At the r²SCAN+rVV10 level, C<sub>14</sub>H<sub>26</sub>CoO<sub>6</sub> (space group P-1, No. 2) shows a net magnetic moment μ of 0.1 μ_B/atom.

At the DFT (r2SCAN) level, Rb<sub>2</sub>Be(SO<sub>4</sub>)<sub>2</sub>·2H<sub>2</sub>O (space group P2<sub>1</sub>/c, No. 14) shows an electron DOS effective mass of 0.55 m₀, a 300 K effective density of conduction-band states N<sub>C</sub> of 1e+19 cm⁻³, a splitting between the lowest and second-lowest conduction bands of 0.83 eV, a m<sub>h</sub>* (DOS) of 22 m₀, an effective density of states in the valence band at 300 K of 2.6e+21 cm⁻³ and an E(VB) − E(VB−1) of 0.00 eV.